compound & symmetry & system & functional & theoretical smallest direct gap [eV] \\
\hline
ordered W$_{0.75}$Mo$_{0.25}$S$_{0.75}$Se$_{1.25}$ & #156 & +1% (0001) biaxial strain & HISS & 1.128 \\
Zn3Pb3Se5Te & P3m1 & on the lattice of Zn3Hg3Se5Te & DFT (PBEsol) & 0.746 \\